First-principles data

With GGA-PBEsol, we obtain for tetragonal CaLu2SbN (space group P4/mmm, #123) (at the lattice parameters of CaLa2SbN) a theoretical band gap of 0.00 eV.